Calculated properties

Formula	Symmetry	System	Functional	Remark	Log10 of the solubility in I atoms per host atom (100 °C)	Log10 of the solubility in I atoms per host atom (400 °C)	Log10 of the solubility in I atoms per host atom (800 °C)
Pd	Fm-3m	interstitial I, under 1 bar of I2, if no compound forms	RPBE on rescaled r2SCAN geometries	not checked against measurements; run without spin, though r2SCAN would give the crystal moments; the small cell strains the interstitial, raising its energy	-60.6	-35.5	-23.7
RuSi	Pm-3m	interstitial I, I takes a site of Si and pushes that atom out, under 1 bar each of HI and H2, if no compound forms	r2SCAN+rVV10 on rescaled r2SCAN geometries	not checked against measurements; the small cell strains the interstitial, raising its energy	-173.1	-98.0	-63.0
OsAl	Pm-3m	interstitial I, I takes a site of Al and pushes that atom out, under 1 bar each of HI and H2, if no compound forms	r2SCAN+rVV10 on rescaled r2SCAN geometries	not checked against measurements; the lowest interstitial has a host atom off its site, which may take a high barrier to reach; the small cell strains the interstitial, raising its energy	-144.1	-82.1	-53.2
titanium trialuminide (TiAl3)	I4/mmm	I(i), I kicks out one Al and occupies its site, HI and H2 partial pressures of 1 bar each, neglecting compound formation	PBEsol on rescaled r2SCAN geometries	not checked against measurements; the lowest interstitial has a host atom off its site, which may take a high barrier to reach; a lower, broken-up form of the interstitial isn't counted	-68.3	-40.2	-27.1
Ni3Si	Pm-3m	interstitial I, I takes a site of Si and pushes that atom out, under 1 bar of I2, if no compound forms	PBEsol on rescaled r2SCAN geometries	not checked against measurements; the lowest interstitial has a host atom off its site, which may take a high barrier to reach; the whole cell distorts with the interstitial, so it may depend much on the cell's size; the small cell strains the interstitial, raising its energy	-103.0	-58.7	-38.1